r2SCAN+rVV10 gives Ni_Ga in wurtzite GaP (1-in-18 replacement) (remark: doubtful) a substitution energy of 1.75 eV.

r²SCAN gives Pd_V^{0} (next to 8 Pd and 4 V) in V5Pd7 in #12 (36-atom supercell) (remark: doubtful) a density of states within about 0.4 eV of the Fermi level of 0.829 states/eV per atom, a spin polarisation near the Fermi level of 10.28 %, a net spin moment of the cell of 7.434 μB and a largest spin moment on one atom of 1.619 μB.

r²SCAN gives a (010)-oriented Mg5Rh6Te surface in #65 (6.6 Å slab) a mean distance to the nearest neighbour of 2.624 Å, a distance between the film's outermost nuclei of 4.881 Å and a shortest distance between two atoms of 2.550 Å.

GGA-PBEsol predicts that Sb_As^{0} (site 4 of 4) in Ga6PAs4Sb in #6 (24-atom supercell, referenced to the pure elements) has a formation energy of 0.70 eV.

MACE-MPA-0 (machine-learned potential) gives a (010)-oriented Pd5Au2Zn2 surface in #12 (7.9 Å slab) a surface energy of 1.29 J/m2.

optB88-vdW gives a slab cut parallel to the (0001) plane of Mg4PdZn2 (thickness ≈ 7 Å, indices referred to the ordered cell, In substituted for the outermost Mg) a work function of 4.64 eV.

GGA-PBEsol predicts that a (010)-oriented Ta2Nb7 surface in #12 (4.6 Å slab) (remark: doubtful) has a density of states within about 0.2 eV of the Fermi level of 1.327 states/eV per atom.

r2SCAN+rVV10 predicts that the (110) surface of Cs2RbFeF6 in Fm-3m (13.0 Å film) has a magnetic moment of 0.50 μB/atom.

r2SCAN+D3(BJ) gives Bi6SeS5Te3 in #8 an electron effective mass of 0.21 m_e.

HSE predicts that a (110)-oriented Co3Ga2Al surface in #123 (8.0 Å slab) (remark: doubtful: it includes the strain energy of another functional's geometry) has a surface energy of 2.00 J/m2.

r²SCAN predicts that a (010)-oriented Sr6GeN2 surface in #12 (5.3 Å slab) has a density of states within about 0.2 eV of the Fermi level of 0.425 states/eV per atom.

r2SCAN+D3(BJ)-ATM predicts that a (001)-oriented Ti3B3N surface in #63 (7.5 Å slab) has a surface energy of 3.68 J/m2.

GGA-PBEsol predicts that V_N^{0} (site 3 of 6) in Hf2TaNb3N6 in #156 (48-atom supercell) has a density of states within about 0.4 eV of the Fermi level of 0.295 states/eV per atom.

PET-OMat-S (machine-learned potential) gives Pt2AuAg3 in P-3m1 a formation energy of -0.06 eV/atom.

r2SCAN-L predicts that O_i^{0} in LiLuNiSn in #216 (32-atom supercell, referenced to the pure elements) (remark: doubtful: it includes the strain energy of another functional's geometry) has a formation energy of -2.28 eV.

r²SCAN predicts that a (110)-oriented FeCo4Al3 surface in #123 (6.0 Å slab) has a calculated band gap of 0.00 eV.